1. NbW₆Mo₅ (space group Immm): r²SCAN L* value 80, a* 1, CIE b* 0.00, chroma in the CIE L*a*b* colour space 1